First-principles data

Calculations on an In atom (neighbours O at 2.05, 2.16, 2.16, 2.19 and 2.25 Å; nearest metal In at 3.02 Å; 2.42 Å from the defect) at an O vacancy (charge +2; the missing O was bonded to 2 In and 2 Zn; nearest metals Zn at 2.0 Å, In at 2.2 Å, Zn at 2.3 Å, In at 2.4 Å and In at 3.6 Å) in amorphous indium zinc oxide with an atomic In:Zn ratio of 2:1 with r2SCAN ΔSCF (remark: not checked against measurements; a learned potential made the glass; includes a lasting rearrangement of the glass; without the cell's charged background, about 0.2 eV higher per unit of positive charge) yield an In 3d binding energy relative to the average for indium in the defect-free film of 0.45 eV.
With r2SCAN ΔSCF, we obtain for an In atom (neighbours O at 2.06, 2.08, 2.09, 2.20 and 2.29 Å; nearest metal In at 3.00 Å; 2.47 Å from the defect) at an O vacancy (charge +2; the missing O was bonded to 4 In; nearest metals In at 2.5 Å, In at 2.5 Å, In at 2.5 Å, In at 2.7 Å and In at 3.5 Å) in amorphous In2O3 (remark: not checked against measurements; a learned potential made the glass; without the cell's charged background, about 0.2 eV higher per unit of positive charge) an In 3d binding energy relative to the average for indium in the defect-free film of 0.06 eV.
Calculations on an In atom (with a share of the trapped electrons; neighbours O at 2.12, 2.15 and 2.21 Å; nearest metal In at 2.99 Å; 1.71 Å from the defect) at an O vacancy with one H 4.0 Å away (charge -1; as H on metal; the missing O was bonded to 4 In; the metals nearest to the vacant site are In at 1.7 Å, In at 1.9 Å, In at 2.0 Å, Zn at 3.7 Å and Ga at 3.8 Å) in amorphous In-Ga-Zn oxide (In:Ga:Zn = 4:1:1) with LAK ΔSCF on r2SCAN geometries (remark: not checked against measurements; a learned potential made the glass; metals trap two of the electrons, and in HSE06 such forms are almost never as stable as charge +1; without the cell's charged background, about 0.2 eV higher per unit of positive charge) yield an In 3d binding energy relative to the average for indium in the defect-free film of -0.19 eV.
With HSE06 ΔSCF on r2SCAN geometries, we obtain for an In atom (with a share of the trapped electrons; neighbours O at 2.07, 2.21, 2.27 and 2.46 Å; nearest metal Zn at 2.55 Å; 1.76 Å from the defect) at an O vacancy (charge 0; the missing O was bonded to 1 In and 2 Zn; nearest metals Zn at 1.2 Å, In at 1.8 Å, Zn at 2.5 Å, Zn at 3.3 Å and Zn at 3.3 Å) in amorphous mixed oxide of indium, gallium and zinc in the atomic proportions 2:1:3 (remark: not checked against measurements; a learned potential made the glass) an In 3d binding energy relative to the average for indium in the defect-free film of -0.25 eV.